## Si7C (Pmm2), [010] axis strained uniaxially by +2.4%
PBEsol results
E_strain: 5.017 meV per atom
uniaxial stress σ (positive in tension): 3.854 GPa